Calculated properties

amorphous SiO2 with surface densities of 2.1 OSi(CH3)3 and 2.1 OH per nm², C atom (in C5H9N2, which has no bond to the surface; bonded to 3 H and N; C-N 1.45 Å) of reacted 1,3-dimethylimidazol-2-ylidene (turned into C5H9N2 (with H from the slab, with no bond to the surface)), adsorbed at an areal density of 0.69/nm² by PBEsol ΔSCF on r2SCAN+rVV10 geometries (remark: not checked against measurements; one small patch, and a learned potential made the glass; the surface is metastable, as it has a lower form; other products may be lower) -> core-level C 1s binding-energy shift (relative to C bonded to 3 H and N in gaseous IMe) 0.49 eV